First-principles data

Calculations on an O atom (bonded to 1 In, 1 Ga and 2 Zn at 1.83 to 2.61 Å) in amorphous InGaZnO4 (defect-free, quenched sample 7) with r2SCAN (remark: such values missed their lab check; a learned potential made the glass) yield a C_Q (e²qQ/h) of ¹⁷O of -3.68 MHz and a quadrupolar asymmetry parameter ηQ of 0.75. Calculations on an O atom (bonded to 3 Ga; 3.56 Å from the defect) at an O vacancy holding two H (charge +2; as one H on metal and a hydroxyl; the missing O was bonded to 3 Ga; nearest metals Ga at 1.8 Å, Ga at 1.9 Å, Ga at 2.4 Å, Ga at 3.1 Å and Ga at 3.5 Å) in amorphous form of Ga₂O₃ with HSE06 on r²SCAN geometries (remark: such values missed their lab check; a learned potential made the glass) yield a C_Q (e²qQ/h) of ¹⁷O of 5.96 MHz. With LAK on r²SCAN geometries, we obtain for an O atom (bonded to 2 Ga and 1 Zn; 3.73 Å from the defect) at interstitial H (charge +1; as a hydroxyl; nearest metals Ga at 2.4 Å, Ga at 2.7 Å, In at 2.7 Å, Zn at 2.8 Å and Ga at 2.9 Å) in amorphous multicomponent oxide with In, Ga and Zn cations in a mole ratio of 2:3:1 (remark: such values missed their lab check; a learned potential made the glass) a C_Q (e²qQ/h) of ¹⁷O of 4.64 MHz. Calculations on an O atom (bonded to 2 In and 1 Ga at 1.87 to 2.23 Å) in amorphous multicomponent oxide with In, Ga and Zn cations in a mole ratio of 5:1:3 (quenched sample no. 1, free of defects) with LAK on r²SCAN geometries (remark: such values missed their lab check; a learned potential made the glass) yield a C_Q (e²qQ/h) of ¹⁷O of 3.48 MHz.